| Crystal | System | Method | Remark | Reverse activation barrier relative to the adsorbed products [eV] |
|---|---|---|---|---|
| α-cristobalite SiO2(101) with a single-silanol density of 4.9 × 10^14 cm⁻² | etch step (*O)SiF3 + HF(g) + HF(g) → *OH + HF(g) + SiF4(g) (HF breaking the last Si-O back bond, with a second HF as the proton's relay; once the site has reacted with 2 HF), 1.63 nm² cell | ωB97M-V//r²SCAN+rVV10 with a CCSD(T) cluster correction | r2SCAN+rVV10 missed its lab check on barriers; a higher saddle may lie on the way; the saddle covers only a later part of the step; the saddle covers only part of the step | 1.32 |